DFT results

Sr-åkermanite (Sr2MgSi2O7) (space group P-421m)
functional: r2SCAN
electron Frohlich coupling: 2.73
electron polaron binding: 153 meV
electron polaron mass: 0.80 m_e
hole Frohlich coupling: 9.87
mean longitudinal polar phonon: 54 meV

La3HfSb5 (space group P63/mcm)
functional: r2SCAN+rVV10
vibrational free energy (50 K): 19 meV/atom
vibrational free energy (100 K): 12 meV/atom
vibrational free energy (200 K): -15 meV/atom
vibrational free energy (298 K): -54 meV/atom
vibrational free energy (600 K): -219 meV/atom
vibrational free energy (1000 K): -497 meV/atom